DFT (LDA) predicts that RbBr [Fm-3m, cubic] (same cell size and shape as RbI) has a me* of 0.36 m0.
DFT-PBE gives SnTi2SrBa2O9 [Cmmm, orthorhombic] (remark: doubtful) a me* of 1.51 m0.
DFT-r2SCAN predicts that a sheet of PtO2 has a me* of 1.44 m0.
RPBE gives rhombohedral NbKO3 ([11-20] axis strained uniaxially by +0.5%) a me* of 0.72 m0.
DFT-PBE predicts that TiZrN2O [Cm, monoclinic] has a me* of 1.18 m0.
DFT-PBEsol predicts that WTiO5 [I4mm, tetragonal] (same cell size and shape as HfWO5) (remark: doubtful) has a me* of 0.40 m0.
GFN1-xTB (tight binding) predicts that MoWS4 [C2/m] (-1% biaxial strain in the (100) plane) (remark: doubtful) has a me* of 1.07 m0.
DFT-PBEsol predicts that Ge5SiN8 [Pm, monoclinic] (-1% equibiaxial strain in (100)) has a me* of 0.30 m0.
optB88-vdW predicts that W2Mo2SSe7 [P3m1] (-1.6% biaxial strain in the (0001) plane) has a me* of 0.59 m0.
PBE+D3(BJ) predicts that monoclinic CsHSO4 (-1% equibiaxial strain in (100)) has a me* of 0.48 m0.
DFT-PBEsol predicts that GeSi11 [Cm, monoclinic] (remark: doubtful) has a me* of 0.27 m0.
DFT (LDA) gives Ge2SSe [P1] a me* of 0.20 m0.
DFT-PBEsol predicts that In2BAlN4 [I-4, tetragonal] (+2% equibiaxial strain in (001)) has a me* of 0.20 m0.
SCAN gives TiMg2GeO6 [R3, rhombohedral] ([0001] axis strained uniaxially by -1.6%) a me* of 1.52 m0.
DFT-PBE predicts that Cs2NiF6 [Fm-3m] has a me* of 5.10 m0.
DFT (LDA) predicts that TaLi7O6 [R3, rhombohedral] (remark: doubtful) has a me* of 2.32 m0.
DFT-r2SCAN predicts that TiSnPb2O6 [Pmm2, orthorhombic] (+6.75% [100]/[010] shear strain) has a me* of 0.79 m0.
DFT-PBE predicts that Tl3TaSe4 [I-43m] (on the lattice of Tl3VSe4) has a me* of 0.62 m0.
DFT-PBE gives Mg3CdZn2Se6 [P3m1] a me* of 0.13 m0.
DFT-r2SCAN gives ZnSnO2 [P4mm, tetragonal] a me* of 0.53 m0.
DFT-r2SCAN predicts that LiInO2 [R-3m] has a me* of 0.34 m0.
DFT-PBEsol gives Ba2ZrPbO6 [Fm-3m] a me* of 0.37 m0.
DFT-r2SCAN predicts that Ga7Te10 [R32, rhombohedral] (at 6 gigapascals) has a me* of 0.33 m0.
PBE+D3(BJ) gives a 2D form of GaTe (biaxially strained in plane by +0.75%) a me* of 0.28 m0.
DFT-PBEsol predicts that Ti2ZrPb3O9 [P4mm, tetragonal] (+3% equibiaxial strain in (001)) has a me* of 0.86 m0.
DFT-PBE predicts that AlGa2P2Sb [Imm2, orthorhombic] (-2.25% equibiaxial strain in (001)) (remark: doubtful) has a me* of 0.21 m0.
DFT (LDA) gives BiCoZr [F-43m, cubic] (+3% equibiaxial strain in (110)) (remark: doubtful) a me* of 1.74 m0.
rev-vdW-DF2 predicts that Pb2CdTe3 [C2, monoclinic] (remark: doubtful) has a me* of 0.21 m0.
Experiment gives unstrained SiC (phase not stated) an electron mass of 0.6 m_e (mean value). DFT-PBEsol gives 21R-SiC ([0001] axis strained uniaxially by +1.5%) a me* of 0.51 m0.
GFN1-xTB (tight binding) predicts that WMoS3Se [Cm] (+1.5% biaxial strain in the (100) plane, other dimensions held) (remark: doubtful: it relaxed to a cell whose proportions differ from the given one's by over 8%) has a me* of 0.74 m0.
RPBE gives SnGeSiCO8 [Imm2] a me* of 0.39 m0.
rev-vdW-DF2 gives Mo3WSe2Te6 [P3m1, trigonal] (+3% strain along [1-100], no Poisson relaxation) a me* of 0.79 m0.